Calculated properties

cubic lanthana (space group Ia-3, no. 206), Mg_La center, at the 8a Wyckoff position with 6 O nearest neighbours, average distance 2.45 Å | DD-RSH-CAM (remark: r2SCAN misplaces the host's 4f levels; the host's gap may be too wide; this method missed its lab check) | trap level E_t − E_v (2+/1+): 1.96 eV | trap depth E_c − E_t (2+/1+): 4.25 eV | trap level E_t − E_v (1+/1-): 2.31 eV | trap depth E_c − E_t (1+/1-): 3.91 eV
4H-SiC (space group P63mc), F on C's site next to a vacancy of C, on the quasi-cubic site of C and the quasi-cubic site of C, net spin 0 μB at charge +3 and 1 μB at charge +2, in a metastable form at charge +3 | DD-r²SCAN + one-dimensional multiphonon theory with HSE06 coupling (remark: from an extrapolated curve; other routes probably dominate; such values missed their lab check badly, and real capture can be far faster) | direct non-radiative multiphonon capture cross-section for electrons at 300 K, defect initially in charge state +3: 2.2e-24 cm²
Ruddlesden-Popper Ba5Ti4O13, stress-free, space group Fmm2 | r²SCAN+rVV10 (remark: not checked against measurements) | relative contribution of O orbitals to the VB edge: 0.99 | fractional contribution of titanium to the conduction band edge: 0.90 | fractional contribution of oxygen to the conduction band edge: 0.09
bimolecular gas-phase abstraction step CH3 + Nb(CH3O)5 → CH4 + Nb(CH3O)4(HCHO) | ωB97M-V//ωB97X-D3(BJ) | ratio of the Eckart tunneling-corrected to the uncorrected rate constant for the highest TS at 100 °C: 8.6 | ratio of the Eckart tunneling-corrected to the uncorrected rate constant for the highest TS at 200 °C: 3.5 | ratio of the Eckart tunneling-corrected to the uncorrected rate constant for the highest TS at 300 °C: 2.3 | ratio of the Eckart tunneling-corrected to the uncorrected rate constant for the highest TS at 400 °C: 1.8
gaseous Co(EtCp)F, name: (ethylcyclopentadienyl)fluorocobalt | ωB97M-V without VV10//ωB97X-D3(BJ) | permanent electric dipole moment: 3.24 D
gallium(III) phosphide (GaP), Pt_Ga center, most stable geometry for each charge state | r²SCAN (remark: the spin is unsure; not checked against measurements) | isotropic elastic dipole in charge state 0 (positive for lattice expansion): -0.7 eV
monoclinic (P21/c) Hf0.5Zr0.5O2 with Al on 12.5% of the cation sites and Mo on 6.25% of the cation sites, stress-free, one quasi-random Hf13Zr13Al4Mo2O64 cell | HSE06 | mean static k value at fixed strain: 20.9 | smallest principal component of the clamped static dielectric tensor: 15.7 | median principal value of the static relative permittivity tensor, constant strain: 21.3 | largest principal static ε_r at constant strain: 25.8
hydroxylated monoclinic HfO2(-111), with 2.3 terminal OH and 2.3 bridging OH per nm², S atom (bonded to O and Hf of the surface) of adsorbed atomic S, coverage 0.76 per nm² | r²SCAN on r²SCAN+rVV10 geometries (remark: a bond of the surface opens) | Bader charge on S in the ground state: -0.12 e | Bader charge of S with the core hole (hole charge included): 0.17 e | change in adsorbate Bader electron population from the ground state to the core-hole state (overestimates electron transfer): 0.71
hafnon (hafnium orthosilicate), Mn_Hf center, charge -1, spin 2, about C2v symmetry, nucleus: Mn with 6 O at 1.97 to 2.22 Å, part of the defect and with the most spin | DD-PBE0 on HSE06 geometries | N↑ − N↓ in the atom's Voronoi cell: 3.834 electrons
dissociation of adsorbed CH3CH(CH3)NCH into adsorbed CH3C(CH3)NCH and H on Ni/Si-terminated NiSi(010) (b < a < c setting) | optB88-vdW//rev-vdW-DF2 (remark: the same calculation in rev-vdW-DF2 missed its lab check) | forward activation barrier from the adsorbed reactant: 0.62 eV
amorphous SiO2 with a surface OH density of 4.1 nm⁻², band of the twist of CH2 bonded to C and N (mixed with the umbrella of CH3 bonded to C; the higher in wavenumber of 2 such; one mode per cell) at the reacting site after the step O-H* + SiMe3(NEt2) → O-SiMe2(NEt2)* + CH4, cell area 1.5 nm² | PBEsol (remark: not checked against measurements; one small patch, and a learned potential made the glass; the product may have lower forms) | infrared band strength per cell for out-of-plane polarisation: 3.3 km/mol
amorphous In-Ga-Zn-O (In:Ga:Zn = 1:2:1), O atom (bonded to 2 Ga and 1 Zn; 3.68 Å from the defect) at an O vacancy holding two H (charge +2; as one H on metal and a hydroxyl; the missing O was bonded to 1 In, 1 Ga and 1 Zn; nearest metals Zn at 1.9 Å, Ga at 2.1 Å, In at 2.9 Å, Ga at 3.3 Å and Ga at 3.3 Å) | HSE06 on r²SCAN geometries (remark: such values missed their lab check; a learned potential made the glass) | ¹⁷O C_Q: 5.75 MHz
niobium phosphide (NbP) (space group I41md, no. 109), freestanding 0.67 nm (100) film, 4-atomic-layer slab, ordered F adsorption on the top side at a coverage of 2.6 × 10¹⁴ atoms/cm², conduction along [001] at 300 K | r²SCAN (remark: not checked against measurements) | ballistic Landauer conductance per width: 2.14 G₀/nm | specific ballistic conductance G_b/A: 0.248 ×10¹⁵ S/m² | (G_bal/A)/(G_bal/A)_bulk: 9.80 | σ/σ_bulk (same constant τ): 8.43 | ballistic conductance relative to the clean film along the same crystal direction: 0.898
bare zinc-blende ZnS(110), etch step *ZnBr + HBr(g) → *ZnBr-Br + H (on 1 S), where Br is shared with Zn (HBr splitting its H-Br bond; once the site has reacted with 1 HBr), 1.22 nm² cell | r²SCAN+rVV10 (remark: the saddle covers only a later part of the step) | interatomic Zn-Br distance in the activated complex (bond made by the reaction): 3.03 Å | r(Br-H) at the TS, bond broken: 2.84 Å | lower bound on the imaginary frequency of the first-order saddle point: 76 cm⁻¹
polar orthorhombic ZrO2 (space group Pca2_1) with 6.25% of the cations replaced by Y and 6.25% by Nb, (001)-oriented film at +2% epitaxial strain, biaxial, one Zr28Y2Nb2O64 special quasirandom structure, uniform switching in which polar layers become spacers and vice versa | r²SCAN+rVV10 (remark: not checked against measurements) | ΔE(reversed − initial), same dopant site occupancy: -1.6 meV per formula unit | P_sp (half the switching charge along c): 44.2 μC/cm²
amorphous GaZnO_x (Ga/Zn = 5/1), O atom (neighbours Ga at 1.83 Å (which has 4 O), Ga at 1.92 Å (4 O), Zn at 1.98 Å (4 O); 2.48 Å from the defect) at an O vacancy holding one H (charge +1; as H on metal; the missing O was bonded to 3 Ga; nearest metals Ga at 1.8 Å, Ga at 2.3 Å, Ga at 3.1 Å, Zn at 3.1 Å and Ga at 3.5 Å) | r²SCAN (remark: such values missed their lab check; a learned potential made the glass) | ¹⁷O C_Q: 6.14 MHz | electric field gradient asymmetry parameter: 0.54
the gas-phase silylation Ni(CH2CHCH2)Cp + SiHCl3 → Ni(SiCl3)Cp + CH3CHCH2 | ωB97X-D3(BJ) | entropy of activation at 298 K and 1 bar relative to the separated reactants on the triplet path: -158.5 J/(mol K) | zero-point vibrational energy (ZPVE) contribution to the enthalpy of activation from the isolated reactants on the triplet surface: -6.0 kJ mol⁻¹
Be-doped rutile TiO2 with 1 Be replacing Ti and 1 O vacancy per 16 formula units, most stable of the configurations tested, unstressed P1 structure, axes as in ideal rutile with a ≤ b | LDA (remark: the same calculation in r2SCAN+rVV10 missed its lab check; the rutile cell is partly reconstructed; the rutile cell can't hold a distortion that may lower it; the cell is polar, so this may be a frozen ferroelectric's response; undoped rutile TiO2 comes out much too soft) | soft TO mode frequency for E ∥ b: 158 cm⁻¹ | ratio of the soft-mode dielectric strength to the ionic permittivity along a: 0.26 | soft-mode fraction of the ionic dielectric tensor component ε_ion,bb: 0.11
the reaction HfH(NH2)CpCl2* → HfHCpCl2* + NH2* on Hf/N-terminated HfN(100) | harmonic transition-state theory on rev-vdW-DF2 (remark: this method missed its lab check on barriers) | log10 k_fwd (s⁻¹) at 200 °C: 4.4 | log10 k_fwd (s⁻¹) at 300 °C: 5.8 | log10 k_fwd (s⁻¹) at 400 °C: 6.8 | log10 of the site-normalized backward rate constant in s⁻¹ at unit coverages, 300 °C: 7.7
germanium (Ge) (space group Fd-3m, no. 227), Al replacing Ge at a full screw dislocation, Burgers vector 1/2⟨110⟩, line along ⟨110⟩, core structure: glide set, reconstructed with a double period, one defect per 16.1 Å of line | dielectric-dependent r²SCAN hybrid on r²SCAN geometries (remark: the same calculation in r2SCAN missed its lab check in Si; an electronic state is unsure) | defect–dislocation interaction energy at defect charge q = -1, with attraction counted as positive: 0.22 eV
a Ge dangling bond (backed by three Ge) with N in place of the Ge near the interface of GeO2 on Ge(001), 1.4 Å into the Ge from interface 2 | TASK (remark: one site in one model; shallow levels aren't counted) | charge state of lowest formation energy with E_F at the germanium valence band edge: 0.00 e | q at E_F = E_CBM of Ge: -2 e
reduced-density amorphous InGaZnO4 (ρ = 5.53 g cm⁻³), Zn atom (bonded to 4 O; 3.50 Å from the defect) at an O vacancy with one H 2.6 Å away (charge -1; as H on metal; the missing O was bonded to 2 In and 1 Zn; the metals nearest to the vacant site are In at 1.5 Å, In at 1.9 Å, Zn at 3.3 Å, Zn at 3.4 Å and Zn at 3.5 Å) | LAK on r²SCAN geometries (remark: such values missed their lab check; a learned potential made the glass; the structure isn't a minimum in HSE06; metals trap two of the electrons, and in HSE06 such forms are almost never as stable as charge +1) | C_Q(⁶⁷Zn): 28.4 MHz
amorphous InGaO_x (In/Ga = 1/2), Ga atom (bonded to 4 O at 1.83 to 1.88 Å) (the higher in coupling of 2 such), pristine, quenched model 3 | LAK on r²SCAN geometries (remark: such values missed their lab check; a learned potential made the glass) | ⁷¹Ga quadrupole coupling constant (C_Q): 6.7 MHz
β-Ga2O3 (space group C2/m), Si on Ga's site next to Zn on Ga's site, charge 0, at a 4-fold site of Ga, C1 symmetry, local vibrational mode: the highest of 4, mainly a stretch of O-Si | RPBE at r²SCAN's lattice (remark: its lab check passed, but had no case like this) | harmonic vibrational wavenumber: 925 cm⁻¹